Calculated properties

[RPBE//rev-vdW-DF2] Al(CH3)3Cl* → Al(CH3)3* + Cl* on the Al-terminated NiAl(100) surface (remark: a bond is so stretched that an adsorbate may be little more than its pieces): activation barrier from the adsorbed reactant = 0.00 eV
[rev-vdW-DF2] the reaction SiCl4* → SiCl3* + Cl* on Si-terminated NiSi2(111) precovered with 8.7 Cl per nm², 1.15 nm² cell (remark: this method missed its lab check on clean surfaces' barriers; the surface itself rearranges; the barrier may be too high, as the path starts above the reactants' lowest state; the layer rearranges into a higher form than its reference, and a lower one may exist; the barrier may be too low, as DFT didn't follow the whole path): activation barrier from the adsorbed reactant = 2.96 eV
[optB88-vdW//rev-vdW-DF2] reaction Ru(dmbd)(CO)3* → Ru(CH3C(CH2)C(CH2)CH2)(CO)3* + H* on Ru(10-15) precovered with 5.9 NH per nm², 1.69 nm² cell, dmbd: 2,3-dimethylbutadiene (remark: the same calculation in rev-vdW-DF2 missed its lab check on clean surfaces' barriers; the layer rearranges into a higher form than its reference, and a lower one may exist; an adsorbed state may be short-lived; the barrier may be far too high, as the path may not begin at the reactant's lowest pose; the search may have missed a lower arrangement of the layer; further bonds break past the saddle): activation barrier from the adsorbed reactant = 0.48 eV
[RPBE//rev-vdW-DF2] AlH2(acac)* → AlH2* + acac* on the Al-terminated Ni2Al3(10-11) surface, acac: acetylacetonate (remark: a bond is so stretched that an adsorbate may be little more than its pieces; the saddle has no imaginary mode on a rigid slab; the barrier may be far too high, as the path may not begin at the reactant's lowest pose): activation barrier from the adsorbed reactant = 0.95 eV